DFT results

Formula & Space group & System & Functional & Result \\
\hline
NiScIO6 & P-31c & - & DFT (r2SCAN) & principal EFG component Vzz at the O site 14.5 ×10²¹ V/m²; oxygen electric field gradient (EFG) asymmetry parameter 0.45; abs(CQ) for O 9.00 MHz; highest NQR transition frequency for O 2.60 MHz \\
TaNiAu & C2/m & - & DFT (r2SCAN) & stiffness matrix element C11 380 GPa; stiffness matrix element C12 155 GPa; stiffness matrix element C13 160 GPa; stiffness matrix element C22 227 GPa; stiffness matrix element C23 217 GPa; stiffness matrix element C33 286 GPa \\
AlCr2Te4 & Fd-3m & - & r²SCAN+rVV10 & magnetization M 0.99 μB per atom \\
La6CoAu2N & P21/c & - & DFT (r2SCAN) & magnetization M 0.00 μB per atom \\
Mg2AlSi & P21/m & - & DFT (r2SCAN) & ρλ along the worst axis 33.8 ×10⁻¹⁶ Ω m² \\
CaInF5 & Immm & - & r²SCAN + spin-orbit coupling & magnitude of the valence-band spin splitting 0.00 meV; valence-band spin-splitting coefficient α 0.00 eV Å; CB spin splitting 0.00 meV; spin-splitting coefficient αCB 0.00 eV Å \\
K3NdDy2Se6 & C2/m & - & r²SCAN+rVV10 shifted to the HSE06 gap & n(589 nm, E ⊥ ab) 2.31; refractive index at 589 nm for light polarized along b 2.49; index of refraction along a at a wavelength of 589 nm 2.49 \\
ZrOsP & Pnma & 189Os Mössbauer spectrum & DFT (r2SCAN) & δ(Os) relative to the ¹⁸⁹Ir source 0.57 mm/s \\
Ce2Rh6P & Fm-3m & - & DFT (r2SCAN) & occupation n_5d per Ce atom 2.4; cerium 5d band centre (filled states only, Fermi level at zero) -2.88 eV; occupation n_4f per Ce atom 1.0; cerium 4f band centre (filled states only, Fermi level at zero) -1.54 eV; occupation n_4d per Rh atom 8.2; rhodium 4d band centre (filled states only, Fermi level at zero) -2.59 eV \\
IrPt5Zn6 & P2/m & - & DFT (r2SCAN) & Re εr at 633 nm wavelength -6.1; imaginary part of the dielectric constant at a wavelength of 633 nm 15 \\
Ca2Ni3AlSi4 & P-4m2 & - & DFT (r2SCAN) & average volume per atom 15.6 Å3/atom \\
La2VAgN & P4/mmm & - & DFT (r2SCAN) & average atomic basin volume of lanthanum from Bader analysis 23.4 Å3; average atomic basin volume of vanadium from Bader analysis 18.9 Å3; average atomic basin volume of silver from Bader analysis 30.7 Å3; average atomic basin volume of nitrogen from Bader analysis 14.1 Å3 \\